Simulation summary

| Formula | Symmetry | Theory | Remark | ΔE_mix vs. P1 Zr2TaNb5S12 and P1 Hf2TaNb5S12 [meV per atom] |
|---|---|---|---|---|
| HfZrTaNb5S12 | P1 | TPSS | doubtful: it includes the strain energy of another functional's geometry | 0.153 |